The (101) face of Y$_{3}$Ni$_{8}$Ge$_{8}$ [I4/mmm, tetragonal] (no spin) was studied in r2SCAN, where its surface energy γ equals 1.32 J/m². Within HSE06, La$_{2}$PtN$_{2}$ [I4/mmm, tetragonal] is found to have a calculated E$_{gap}$ of 0.18 eV. Ba$_{2}$PdPt [P2$_{1}$/m, monoclinic] was studied in r2SCAN, where its G-modulus equals 16 GPa and its Young's modulus equals 43 GPa. BeSi$_{2}$C$_{3}$ [P6$_{3}$/mmc, hexagonal] was studied in r2SCAN, where its V/N equals 9.2 Å3/atom.